Simulation summary

W(110) (clean surface), bis(acetylacetonato)dioxomolybdenum adsorbed on a full inhibitor layer of (dimethylamino)trimethylsilane (bound by SiMe3(NMe2) → SiC5H14N* + ½ H2; 2.0 per nm²), 1.48 nm² of surface per supercell by optB88-vdW//r²SCAN+rVV10 (remark: not checked against measurements; the inhibitors move aside, over an unknown barrier) => energy of molecular adsorption, with negative values meaning bound -2.48 eV
bare TiN(100) surface, reaction TiI4 → TiI3* + I* at a full inhibitor layer of aniline (bound by aniline → C6H6N* + ½ H2; 4.5 per nm²), 1.78 nm² of surface per supercell by rev-vdW-DF2//r²SCAN+rVV10 (remark: not checked against measurements) => reaction energy to the adsorbed products, relative to the separated reactants 0.85 eV
amorphous Al2O3 with 7.2 OH/nm², reaction Mo(CO)6 → Mo(CO)5* + CO at a full inhibitor layer of octylphosphonic acid (bound by OctPO3H2 → OctPO3H2*; 4.5 per nm²), less one molecule per cell,, 1.11 nm² slab cell, gas phase at 10 Pa by transition-state theory on r²SCAN+rVV10 (remark: not checked against measurements; a higher saddle may lie on the way; an unconfirmed saddle; one patch of a glass that a learned potential made; the reference layer relaxed to a lower form; the slab has a lower form; with estimated vibrations) => log10 of the first-order pre-exponential factor for reaction of the adsorbed species in s⁻¹ at 250 °C 12.3, log10 of the first-order rate constant for reaction of the adsorbed species, in s⁻¹, at 250 °C -10.9
dried amorphous SiO2 surface exposing strained Si sites (free OH density 1.4 nm⁻²), reaction O-H* + Ru(tmm)(CO)3 → O-Ru(CO)3(tmm·H)* (Ru(tmm)(CO)3 = tricarbonyl(trimethylenemethane)ruthenium) at a full inhibitor layer of butanethiol (bound by BuSH → C4H9S* + H*; 0.7 per nm²), 1.45 nm² of surface per supercell by HSE06-D3(BJ)//r²SCAN+rVV10 (remark: not checked against measurements; from a constrained structure, not a true saddle; one patch of a glass that a learned potential made; the slab has a lower form; the true top may be higher) => ΔE‡ relative to the separated reactants 0.45 eV, ΔE‡ shift of the TS level by the inhibitor (inhibited − uninhibited, best site on each) 0.25 eV
bare Cu(111), HfCl4 adsorbed on a full inhibitor layer of diethyl disulfide (bound by Et2S2 → 2 C2H5S*; 2.7 per nm²), 1.48 nm² cell by r²SCAN+rVV10 => nearest-neighbor distance from the molecule's Cl to surface Cu 2.48 Å, smallest separation between an Hf atom of the molecule and an S atom of an inhibitor 2.66 Å, h(Hf) of the precursor above the uppermost heavy atom of the unperturbed layer -0.7 Å, net charge of the adsorbed molecule by Bader charge analysis -0.18 e
OH-covered m-HfO2(-111) (terminal hydroxyls: 2.3 nm⁻², bridging hydroxyls: 2.3 nm⁻²), reaction MoO2Cl2 → MoO2Cl* + Cl* at a full inhibitor layer of butanethiol (bound by BuSH + OH* → C4H9S* + H2O; 3.8 per nm²), 1.31 nm² of surface per supercell by HSE06-D3(BJ)//r²SCAN+rVV10 (remark: not checked against measurements; in the adsorbed product the ligand only bridges to the surface) => reaction energy to the adsorbed products, relative to the separated reactants -1.45 eV
bare Ru(0001), reaction [C6H5N]H* + NiCp2 → [C6H5N]Ni(C5H5)* + CpH (NiCp2 = bis(cyclopentadienyl)nickel) at a full inhibitor layer of aniline (bound by aniline → C6H6N* + ½ H2; 1.9 per nm²), less one molecule per cell,, 1.57 nm² cell, gas at 10 Pa by transition-state theory on optB88-vdW//r²SCAN+rVV10 (remark: not checked against measurements; a higher saddle may lie on the way; a spectator ligand has slipped on or left its metal; its electronic state is in doubt; with estimated vibrations) => log10(net TOF / s⁻¹) at 150 °C, without competing reactions -12.7, log10(net TOF / s⁻¹) at 250 °C, without competing reactions -7.8, log10(net TOF / s⁻¹) at 350 °C, without competing reactions -4.4
bare cubic TaN(100), distorted, MoO2Br2 adsorbed, 1.54 nm² of surface per supercell by r²SCAN+rVV10 (remark: the ideal slab's distortion is peculiar to this cell) => nearest-neighbor distance from the molecule's O to surface Ta 1.90 Å, nearest-neighbor distance from the molecule's Mo to surface N 2.14 Å, nearest-neighbor distance from the molecule's Br to surface Ta 2.66 Å, maximum Mo-O bond elongation upon adsorption 16 %, net charge of the adsorbed molecule by Bader charge analysis -1.88 e
amorphous Si3N4 bearing 4.3 fluorine atoms and 4.3 NH groups per square nanometer, reaction Ru(dmbd)(CO)3 → Ru(dmbd)(CO)2* + CO (Ru(dmbd)(CO)3 = tricarbonyl(2,3-dimethylbutadiene)ruthenium), 1.16 nm² slab cell, gas phase at 10 Pa by transition-state theory on r²SCAN+rVV10 (remark: this method missed its lab check on sticking probabilities; a higher saddle may lie on the way; an unconfirmed saddle; an upper limit; its edge-sharing tetrahedra may be unusually reactive; one patch of a glass that a learned potential made; the slab has a lower form) => Ea(from adsorbed state, 250 °C) in the Arrhenius rate law 1.75 eV, log10 of the first-order pre-exponential factor for reaction of the adsorbed species in s⁻¹ at 250 °C 13.4, log10 of the first-order rate constant for reaction of the adsorbed species, in s⁻¹, at 250 °C -3.5, lg of the reactive collision probability at the surface at 250 °C -14.8
Pt(111) (clean surface), reaction C2H5O* + H2O → EtOH + OH* at a full inhibitor layer of ethanol (bound by EtOH → C2H5O* + ½ H2; 4.2 per nm²), 1.67 nm² slab cell, gas phase at 10 Pa by transition-state theory on r²SCAN+rVV10 (remark: this method missed its lab check on layers' densities and losses; other bonds change too) => log10 k in s⁻¹ for the product desorption step at 250 °C 8.7, lg of the reactive collision probability at the surface at 250 °C -8.9
disordered RuO2/Ru(0001) with 3.8 OH nm⁻², a stand-in for ruthenium's native oxide, reaction [C4H10O3P]H* + Ru(EtCp)2 → [C4H10O3P]Ru(EtCp)* + EtCpH (Ru(EtCp)2 = bis(ethylcyclopentadienyl)ruthenium) at a full inhibitor layer of butylphosphonic acid (bound by BuPO3H2 + OH* → PC4H10O3* + H2O; 3.8 per nm²), 1.57 nm² slab cell, gas phase at 10 Pa by transition-state theory on rev-vdW-DF2//r²SCAN+rVV10 (remark: not checked against measurements; a spectator ligand has slipped on or left its metal; from a constrained structure, not a true saddle; its electronic state is in doubt; one patch of a glass that a learned potential made; with estimated vibrations) => log10(net TOF / s⁻¹) at 150 °C, without competing reactions -28.0, log10(net TOF / s⁻¹) at 250 °C, without competing reactions -22.9, log10(net TOF / s⁻¹) at 350 °C, without competing reactions -19.3
hydroxylated monoclinic ZrO2(-111), with 4.5 bridging OH per nm², carrying the product of O-H* + Ru(EtCp)(NC4H4) → O-Ru(EtCp)* + pyrrole, H2 adsorbed, 1.33 nm² of surface per supercell by HSE06-D3(BJ)//r²SCAN+rVV10 (remark: not checked against measurements; the precursor's own reaction is doubtful) => energy of molecular adsorption, with negative values meaning bound -0.20 eV
bare TiC(100) surface, reaction [C4H9S]* + Ru(EtCp)2 → EtCp* + [C4H9S]Ru(EtCp) (Ru(EtCp)2 = bis(ethylcyclopentadienyl)ruthenium) at a full inhibitor layer of butanethiol (bound by BuSH → C4H9S* + H*; 2.5 per nm²), 1.21 nm² slab cell, gas phase at 10 Pa by transition-state theory on rev-vdW-DF2//r²SCAN+rVV10 (remark: not checked against measurements; from a constrained structure, not a true saddle; the separated products may be too high; with estimated vibrations) => log10(net TOF / s⁻¹) at 150 °C, without competing reactions -30.7, log10(net TOF / s⁻¹) at 250 °C, without competing reactions -25.1, log10(net TOF / s⁻¹) at 350 °C, without competing reactions -21.2
Si(100)-2×1 fully covered by H–Si–Si–NH2 dimers with the same orientation along the row, reaction Ru(tmm)(CO)3 → Ru(tmm)(CO)2* + CO (Ru(tmm)(CO)3 = tricarbonyl(trimethylenemethane)ruthenium), 1.18 nm² slab cell, gas phase at 10 Pa by transition-state theory on r²SCAN+rVV10 (remark: this method missed its lab check on sticking probabilities) => Ea(from adsorbed state, 250 °C) in the Arrhenius rate law 1.69 eV, log10 of the first-order pre-exponential factor for reaction of the adsorbed species in s⁻¹ at 250 °C 13.1, log10 of the first-order rate constant for reaction of the adsorbed species, in s⁻¹, at 250 °C -3.1, common logarithm of the rate coefficient for the reverse process (per second) at 250 °C 4.6, lg of the reactive collision probability at the surface at 250 °C -16.4
O-precovered Mo(110) (θ = 0.5 ML, threefold hollows, 2×1 structure), reaction C4H9S* → C4H9* + S* at a full inhibitor layer of butanethiol (bound by BuSH → C4H9S* + ½ H2; 5.0 per nm²), 1.82 nm² of surface per supercell by r²SCAN+rVV10 => Bader charge of the reacting Mo atom at the transition state 0.68 e, Bader charge of the reacting C atom at the transition state -0.15 e, Bader charge of the reacting S atom at the transition state -0.63 e
amorphous MoO3 with 4.1 OH per nm² (a model of molybdenum's native oxide), reaction C4H12NOSi* + H2O → C4H13NOSi + OH* at a full inhibitor layer of bis(dimethylamino)dimethylsilane (bound by SiMe2(NMe2)2 + H* → SiC4H12N* + C2H7N; 2.0 per nm²), 1.46 nm² cell by r²SCAN+rVV10 (remark: this method missed its lab check on layers' densities and losses; from a constrained structure, not a true saddle; one patch of a glass that a learned potential made) => reaction barrier from the adsorbed state 1.60 eV, ΔE‡ relative to the separated reactants 0.70 eV
bare C54-TiSi2(001), H2 adsorbed on a full inhibitor layer of 3-hexyne (bound by hexyne → C6H9* + H*; 2.6 per nm²), 1.57 nm² cell, gas at 10 Pa by transition-state theory on rev-vdW-DF2//r²SCAN+rVV10 (remark: r2SCAN+rVV10 missed its lab check on layers' densities and losses; the slab has a lower form) => lg θeq for molecular adsorption at 250 °C, with no reactions considered -10.1